Calculated properties

| compound | space group | case | theory | remark | result | measured |
|---|---|---|---|---|---|---|
| ordered ScTe₀.₅Se₀.₅ | P3m1, no. 156 | uniaxial [11̄00] strain of -2.25%, laterally clamped | r²SCAN | - | near-Fermi-level density of states (DOS, window half-width ≈ 0.4 eV) 0.539 states/eV per atom | - |
| V₃WSeTe₇ | Pm, no. 6 | (001) biaxial strain, ε = +0.5% | r2SCAN+rVV10 | - | near-Fermi-level density of states (DOS, window half-width ≈ 0.4 eV) 0.621 states/eV per atom; energy difference ΔE with respect to the unstrained lattice 0.497 meV atom⁻¹; mean in-plane normal stress in the tension-positive convention 0.653 GPa | - |
| FeMnAs | P4/nmm, no. 129 | (001) biaxial strain, ε = +1.5% | GGA-PBE | - | near-Fermi-level density of states (DOS, window half-width ≈ 0.4 eV) 0.725 states/eV per atom; maximum local spin moment 3.163 μ_B | unstrained FeMnAs (P4/nmm): ordered moment = 3.6 μB (for Mn, neutron diffraction) |
| Mo6C5 | C2/m | +1.6% biaxial strain in the (001) plane | GGA-PBE | - | near-Fermi-level density of states (DOS, window half-width ≈ 0.4 eV) 0.606 states/eV per atom; energy difference ΔE with respect to the unstrained lattice 5.559 meV atom⁻¹; mean in-plane normal stress in the tension-positive convention 4.676 GPa | - |
| TaB₂ (tantalum diboride) | P6₃/mmc, no. 194 | - | TPSS | - | near-Fermi-level density of states (DOS, window half-width ≈ 0.4 eV) 0.093 states/eV per atom | - |
| RuCo11 | Pmm2 | -1% biaxial strain in the (001) plane | r²SCAN | - | near-Fermi-level density of states (DOS, window half-width ≈ 0.4 eV) 0.871 states/eV per atom; spin polarization around the Fermi energy -59.70 %; maximum local spin moment 1.955 μ_B | - |
| TaVN2 | P-6 | - | TPSS | doubtful | near-Fermi-level density of states (DOS, window half-width ≈ 0.4 eV) 0.244 states/eV per atom | - |
| Al₃In₃N₂Sb₄ | P3m1, no. 156 | - | GGA-PBEsol | - | near-Fermi-level density of states (DOS, window half-width ≈ 0.4 eV) 0.268 states/eV per atom | - |
| ordered Ta₀.₅Nb₀.₅N | C2, no. 5 | - | TPSS | - | near-Fermi-level density of states (DOS, window half-width ≈ 0.4 eV) 0.083 states/eV per atom | - |
| Al₃O₄ | Imma, no. 74 | - | GGA-PBEsol | - | near-Fermi-level density of states (DOS, window half-width ≈ 0.4 eV) 0.176 states/eV per atom | - |
| rhombohedral elemental antimony | R3̄m, no. 166 | - | AM05 | doubtful | near-Fermi-level density of states (DOS, window half-width ≈ 0.4 eV) 0.177 states/eV per atom | - |
| W3MoSi8 | P2/m | -3% biaxial strain in the (010) plane | GGA-PBEsol | - | near-Fermi-level density of states (DOS, window half-width ≈ 0.4 eV) 0.103 states/eV per atom; energy difference ΔE with respect to the unstrained lattice 49.15 meV atom⁻¹; mean in-plane normal stress in the tension-positive convention -21.06 GPa | - |
| CoRu₁₁ | Pmm2, no. 25 | - | WC | - | near-Fermi-level density of states (DOS, window half-width ≈ 0.4 eV) 0.935 states/eV per atom; spin polarization around the Fermi energy 0.17 %; maximum local spin moment 0.673 μ_B | - |
| Ge5C7 | P3m1 | -3% biaxial strain in the (0001) plane | DFT-LDA | - | near-Fermi-level density of states (DOS, window half-width ≈ 0.4 eV) 0.144 states/eV per atom | - |
| tetragonal Sn₃Ru₂ | - | - | GGA-PBEsol | - | near-Fermi-level density of states (DOS, window half-width ≈ 0.4 eV) 0.129 states/eV per atom | - |
| Ga₂FeCr | P4/mmm, no. 123 | - | WC | - | near-Fermi-level density of states (DOS, window half-width ≈ 0.4 eV) 0.756 states/eV per atom; maximum local spin moment 2.970 μ_B | - |
| Cu2NiTi3S8 | R-3m | +1.6% biaxial strain in the (0001) plane | GGA-PBE | - | near-Fermi-level density of states (DOS, window half-width ≈ 0.4 eV) 0.409 states/eV per atom; spin polarization around the Fermi energy 11.91 %; maximum local spin moment 0.850 μ_B; energy difference ΔE with respect to the unstrained lattice 3.890 meV atom⁻¹; mean in-plane normal stress in the tension-positive convention 2.283 GPa | - |
| W₃NbSe₈ | Pmm2, no. 25 | uniaxial [100] strain of +3.6% | rev-vdW-DF2 | - | near-Fermi-level density of states (DOS, window half-width ≈ 0.4 eV) 0.258 states/eV per atom | - |
| Cr₅TaN₆ | P6̄m2, no. 187 | (0001) biaxial strain, ε = -1.5% | GGA-PBE | - | near-Fermi-level density of states (DOS, window half-width ≈ 0.4 eV) 0.636 states/eV per atom; energy difference ΔE with respect to the unstrained lattice 9.172 meV atom⁻¹; mean in-plane normal stress in the tension-positive convention -11.48 GPa | - |
| NiCoRu₂Si₈ | R3m, no. 160 | - | r²SCAN | - | near-Fermi-level density of states (DOS, window half-width ≈ 0.4 eV) 0.334 states/eV per atom | - |
| Sn₆CuAu₅ | P3̄m1, no. 164 | - | MS2 | - | near-Fermi-level density of states (DOS, window half-width ≈ 0.4 eV) 0.322 states/eV per atom | - |
| Al₉Nb₃Ti₄ | P4/mmm, no. 123 | (001) biaxial strain, ε = -3% | DFT-LDA | - | near-Fermi-level density of states (DOS, window half-width ≈ 0.4 eV) 0.639 states/eV per atom | - |
| GeSi₇C₇Sn | P3m1, no. 156 | uniaxial [0001] strain of +0.5% | r²SCAN | - | near-Fermi-level density of states (DOS, window half-width ≈ 0.4 eV) 0.127 states/eV per atom | - |
| Au₂Ag | Cmmm, no. 65 | - | TPSS | - | near-Fermi-level density of states (DOS, window half-width ≈ 0.4 eV) 0.267 states/eV per atom | - |